DFT results

Task: estimate the HSE06 (partly with r²SCAN force constants) + T-matrix and Boltzmann transport result for Zn(Ga) in α-gallia [R-3c] (q = +1, S = 2/2, without phonon–carrier scattering, n_def = 1×10²⁰ cm⁻³) (remark: the same calculation in r2SCAN missed its lab check on dopants that give free carriers; the defect's scattering is probably a little low; leaves out scattering by the defect's spin or reorientation; the change in the bonds probably reaches beyond the atoms calculated).
Answer: lattice thermal conductivity perpendicular to the c axis at 300 K 12.2 W/mK and lattice thermal conductivity along the c axis at 300 K 13.3 W/mK

Task: estimate the r²SCAN + T-matrix and Boltzmann transport result for I(C) in 3C-carborundum (1E20 defects/cc, defect charge +1, free-carrier scattering off) (remark: this method missed its lab check on dopants that give free carriers; the defect's scattering is probably a little low; may not be converged in the phonon mesh).
Answer: kL (T = 300 K, boundary scattering length 20 nm) 29.2 W/mK, kL (T = 300 K, boundary scattering length 100 nm) 63.1 W/mK and kL (T = 300 K, boundary scattering length 1000 nm) 98.3 W/mK

Q: What does HSE06 (partly with r²SCAN force constants) + T-matrix and Boltzmann transport give for Au(Hf) in monoclinic hafnium dioxide (1E20 defects/cm3 of charge -3, Au shifted off its lattice site (interstitial-like, adjacent vacancy), no phonon scattering by carriers, direction-averaged) (remark: the same calculation in r2SCAN missed its lab check on dopants that give free carriers; the defect's scattering is probably a little low; the host's anharmonic force constants fit less well than usual)?
A: The κL (300 K, defect IFC perturbation only) is 8.30 W/mK.

Q: What does r²SCAN + T-matrix and Boltzmann transport give for W(Ge) in rutile germanium oxide [P42/mnm] (charge state +2, free-carrier scattering neglected, directionally averaged) (remark: this method missed its lab check on dopants that give free carriers; the defect's scattering is probably a little low)?
A: The lattice thermal conductivity (LTC) with 1 × 10^17 defects/cm^3 at T = 300 K is 53.4 W/mK, the kL (300 K, defect conc. 1e18 cm⁻³) is 52.9 W/mK, the phononic thermal conductivity at 300 K with 1 × 10¹⁹ defects per cubic centimetre is 49.6 W/mK, the lattice heat conductivity for 1 × 10²⁰ defects per cubic centimetre at 300 K is 35.7 W/mK and the lattice part of the thermal conductivity at 300 K with 1 × 10²¹ defects per cm³ is 15.4 W/mK.

Task: estimate the r²SCAN + T-matrix and Boltzmann transport result for S(O) in sapphire (aluminium oxide) (1E20 defects/cm3 of charge +4, S shifted off its lattice site (interstitial-like, adjacent vacancy), no phonon scattering by carriers, direction-averaged) (remark: this method missed its lab check on dopants that give free carriers; the defect's scattering is probably a little low).
Answer: kL (T = 300 K, boundary scattering length 20 nm) 9.22 W/mK, kL (T = 300 K, boundary scattering length 100 nm) 13.6 W/mK and kL (T = 300 K, boundary scattering length 1000 nm) 19.6 W/mK

Q: What does HSE06 (partly with r²SCAN force constants) + T-matrix and Boltzmann transport give for Nb(Ga) in hexagonal gallium mononitride (defect charge +1, spin moment 1 μB, 1×10²⁰ defects per cm³, phonon-electron scattering not included) (remark: the same calculation in r2SCAN missed its lab check on dopants that give free carriers; the defect's scattering is probably a little low; leaves out scattering by the defect's spin or reorientation; from a small supercell, whose images affect the defect strongly)?
A: The lattice thermal conductivity perpendicular to the c axis at 300 K is 108 W/mK and the lattice thermal conductivity along the c axis at 300 K is 102 W/mK.

Task: estimate the HSE06 (partly with r²SCAN force constants) + T-matrix and Boltzmann transport result for As(O) in IGZO [R3m] (ordered model, O site with 1 Ga and 3 Zn neighbors, q = -1, defect density 1e20 cm⁻³, without phonon-carrier scattering) (remark: the same calculation in r2SCAN missed its lab check on dopants that give free carriers; the defect's scattering is probably a little low; the change in the bonds probably reaches beyond the atoms calculated; the real, disordered material conducts heat much less well).
Answer: lattice thermal conductivity perpendicular to the c axis at 300 K 18.9 W/mK and lattice thermal conductivity along the c axis at 300 K 14.0 W/mK

Q: What does PBEsol (partly with r²SCAN force constants) + T-matrix and Boltzmann transport give for interstitial Mg in AlSb [F-43m] (charge +2, no free-carrier scattering, 1e20 defects/cm³) (remark: the same calculation in r2SCAN missed its lab check on dopants that give free carriers; the defect's scattering is probably a little low)?
A: The LTC at 300 K with the defect modelled as massless and altering only the interatomic force constants is 29.9 W/mK.